First-principles data

Q: What does r2SCAN give for V2NaSe4 (Pnnm)?
A: The energy of formation is -1.00 eV per atom.

Q: What does r2SCAN give for In3IrMgCe (Cmcm)?
A: The density is 8.27 g/cm³, the energy above competing phases is 47 meV/atom, the cohesive energy is 3.82 eV/atom and the states at Fermi level is 0.46 per eV per atom.